Ge3Sb2O9 [P63/m]; r2SCAN+rVV10; constant-volume specific heat capacity at 298 K 0.427 J g⁻¹ K⁻¹
MgB9N [R-3m]; r2SCAN; static dielectric constant 14.7
Ba2V3O9 [P21]; r2SCAN+U; averaged Ba self-IFC 88 N/m; averaged V self-IFC 676 N/m; averaged O self-IFC 237 N/m
MgHfO3 [R3c]; r2SCAN; d$_{NN}$(Hf–O) 2.03 Å; d$_{NN}$(Mg–O) 2.05 Å